formula & symmetry & method & RPBE molecular adsorption energy of NH$_3$ [eV] \\
\hline
(0 0 1) La$_2$Sb surface & I4/mmm & RPBE & -0.49 \\